formula	space group	theory	computed E_gap [eV]
GaAlN2	P3m1	HSE06	4.01
Mn5FeGe2 (manganese iron germanide)	No. 38	LDA	0.00